Simulation summary

## Co1 Hf2 Ni1 [No. 11]
PBEsol+DMFT results
max. long-lived d moment (PM state): 0.090 Bohr magnetons
largest instantaneous d-shell moment m_inst: 1.410 Bohr magnetons
quasiparticle mass renormalisation: 1.104

## Ni3 Sn1 [No. 59]
PBEsol+DMFT results
max. long-lived d moment (PM state): 0.118 Bohr magnetons
largest instantaneous d-shell moment m_inst: 0.985 Bohr magnetons
quasiparticle mass renormalisation: 1.538

## Ag1 Co3 Nb1 Ta1 [No. 160]
PBEsol+DMFT results
max. long-lived d moment (PM state): 0.322 Bohr magnetons
largest instantaneous d-shell moment m_inst: 1.778 Bohr magnetons
quasiparticle mass renormalisation: 1.406

## Co2 Fe1 Pd8 Pt1 [No. 6]
PBEsol+DMFT results
max. long-lived d moment (PM state): 2.969 Bohr magnetons
largest instantaneous d-shell moment m_inst: 3.079 Bohr magnetons

## NdMnGe [P4/nmm]
PBEsol+DMFT results
remark: not the ground state
max. long-lived d moment (PM state): 2.381 Bohr magnetons
largest instantaneous d-shell moment m_inst: 2.909 Bohr magnetons

## CrMoB3 [Amm2], 1 + 1 superlattice
PBEsol+DMFT results
max. long-lived d moment (PM state): 0.853 Bohr magnetons
largest instantaneous d-shell moment m_inst: 2.089 Bohr magnetons
quasiparticle mass renormalisation: 1.618

## Fe2 Mo1 Pt4 W1 [No. 123], superlattice, 1/1 stacking
PBEsol+DMFT results
max. long-lived d moment (PM state): 2.592 Bohr magnetons
largest instantaneous d-shell moment m_inst: 2.801 Bohr magnetons

## Hf2 N2 Ti1 Zr1 [No. 6], superlattice, 1/1 stacking
PBEsol+DMFT results
max. long-lived d moment (PM state): 0.110 Bohr magnetons
largest instantaneous d-shell moment m_inst: 1.468 Bohr magnetons
quasiparticle mass renormalisation: 1.049